Calculated properties

rev-vdW-DF2//r²SCAN+rVV10 gives H2O adsorbed on a full inhibitor layer of 3-hexyne (bound by hexyne → C6H9* + ½ H2; 2.7 per nm²) on clean (111) surface of copper (1.48 nm² supercell) (remark: r2SCAN+rVV10 missed its lab check on layers' densities and losses) a molecular adsorption energy (negative if bound) of -0.30 eV.
ωB97M-V//r²SCAN+rVV10 predicts that (2,4-dimethylpentadienyl)(ethylcyclopentadienyl)ruthenium adsorbed on a full inhibitor layer of acetic acid (bound by AcOH + OH* → C2H3O2* + H2O; 3.4 per nm²), less one molecule per cell, on amorphous SiO2 with 4.1×10¹⁴ OH/cm² (1.45 nm² supercell) (remark: not checked against measurements; one patch of a glass that a learned potential made; the slab has a lower form) has a molecular adsorption energy (negative if bound) of -0.89 eV.
optB88-vdW//r²SCAN+rVV10 predicts that 1,3-dimethylimidazol-2-ylidene adsorbed on amorphous Si3N4 film surface with NH2 and NH site densities of 4.3 and 4.3 nm⁻², respectively (1.16 nm² supercell) (remark: not checked against measurements; one patch of a glass that a learned potential made; the slab has a lower form) has a molecular adsorption energy (negative if bound) of -1.07 eV.
rev-vdW-DF2//r²SCAN+rVV10 gives MoO2Cl2 adsorbed on a full inhibitor layer of aniline (bound by aniline → C6H6N* + ½ H2; 1.9 per nm²), less one molecule per cell, on bare Ru(0001) (1.57 nm² cell) (remark: not checked against measurements) a molecular adsorption energy (negative if bound) of -2.61 eV.
optB88-vdW//r²SCAN+rVV10 predicts that MoCl5 adsorbed on a full inhibitor layer of isopropanol (bound by iPrOH → C3H7O* + ½ H2; 4.0 per nm²) on clean (110) surface of tungsten (1.48 nm² supercell) (remark: not checked against measurements; the inhibitors move aside, over an unknown barrier) has a molecular adsorption energy (negative if bound) of -4.17 eV.
rev-vdW-DF2//r²SCAN+rVV10 predicts that (ethylcyclopentadienyl)(pyrrolyl)ruthenium adsorbed on hydroxylated m-ZrO2(-111) with 4.5 bridging OH/nm² (1.33 nm² supercell) (remark: not checked against measurements) has a molecular adsorption energy (negative if bound) of -1.43 eV.
optB88-vdW//r²SCAN+rVV10 predicts that MoCl5 adsorbed on a full inhibitor layer of 2,2,6,6-tetramethyl-3,5-heptanedione (enol) (bound by Hthd → C11H19O2* + ½ H2; 1.3 per nm²), less one molecule per cell, on clean (110) surface of molybdenum (1.54 nm² supercell) (remark: not checked against measurements; its electronic state is in doubt) has a molecular adsorption energy (negative if bound) of -6.72 eV.
optB88-vdW//r²SCAN+rVV10 gives MoCl5 adsorbed on a full inhibitor layer of acetic acid (bound by AcOH + OH* → C2H3O2* + H2O; 5.6 per nm²), less one molecule per cell, on native copper oxide modeled as Cu2O(100) with 5.6 bridging OH nm⁻² (1.43 nm² supercell) (remark: not checked against measurements) a molecular adsorption energy (negative if bound) of -1.07 eV.
rev-vdW-DF2//r²SCAN+rVV10 gives Mo(CO)6 adsorbed on a full inhibitor layer of trichloro(propyl)silane (bound by Si(nPr)Cl3 + H* → SiC3H7Cl2* + HCl; 2.7 per nm²) on amorphous Al2O3 with 7.2×10¹⁴ OH/cm² (1.11 nm² supercell) (remark: not checked against measurements; one patch of a glass that a learned potential made; the slab has a lower form) a molecular adsorption energy (negative if bound) of -0.61 eV.
optB88-vdW//r²SCAN+rVV10 gives (cyclopentadienyl)tris(dimethylamido)hafnium adsorbed on a full inhibitor layer of 2,2,6,6-tetramethyl-3,5-heptanedione (enol) (bound by Hthd + OH* → C11H19O2* + H2O; 1.7 per nm²), less one molecule per cell, on amorphous HfO2 with 6.7 OH per nm² (1.19 nm² cell) (remark: not checked against measurements; one patch of a glass that a learned potential made) a molecular adsorption energy (negative if bound) of -1.44 eV.